formula & symmetry & case & theory & result \\
\hline
TiNb$_3$CN$_3$ & R3m, no. 160 & biaxial ε$_∥$ = -3%, (10$\bar{1}$0) plane & DFT-PBEsol & calculated bandgap energy 0.0 eV \\
Cd3Zn3S2Se4 & Pm & - & PET-MAD-S 1.6 (machine-learned potential) & bulk modulus 57 GPa \\